First-principles data

sapphire (Al₂O₃), cobalt at the aluminum position (CoAl), μ_tot(q = 0) = 2 μB, μ_tot(q = -1) = 3 μB, q = 0 in a metastable atomic configuration / DFT (r2SCAN) (remark: a lower electronic state was found; such energies were too low in their lab check) / photon energy of vertical emission on electron capture at charge 0, if radiative: 3.58 eV / vertical absorption energy for exciting an electron from the defect at charge -1 to the conduction band: 6.02 eV / E_em^vert (h⁺ capture, initial q = -1): 1.13 eV / vertical absorption energy for exciting a valence band electron to the defect at charge 0: 3.57 eV
HfZrO₄ (Pc), hafnium monovacancy (VHf), spin magnetic moments of 1 and 0 μB in charge states -1 and -2, respectively / DFT (r2SCAN) (remark: such energies were too low in their lab check) / photon energy of vertical emission on electron capture at charge -1, if radiative: 1.92 eV / vertical absorption energy for exciting an electron from the defect at charge -2 to the conduction band: 4.35 eV
m-ZrO₂, bismuth at the zirconium position (BiZr), spin magnetic moments of 1 and 0 μB in charge states 0 and -1, respectively / DD-r²SCAN (remark: one charge is never the lowest (negative U); such values missed their lab check) / photon energy of vertical emission on electron capture at charge 0, if radiative: 2.80 eV / vertical absorption energy for exciting an electron from the defect at charge -1 to the conduction band: 4.67 eV
β-Ga2O3 (C2/m), Zn on Ga's site, on the Ga site with 4 O neighbours at a mean 1.84 Å, net spin 2 μB at charge +1 and 1 μB at charge 0, in a metastable form at charge 0 / DFT (r2SCAN) (remark: one charge would lose its carrier to a band; such energies were too low in their lab check) / photon energy of vertical emission on electron capture at charge +1, if radiative: 2.29 eV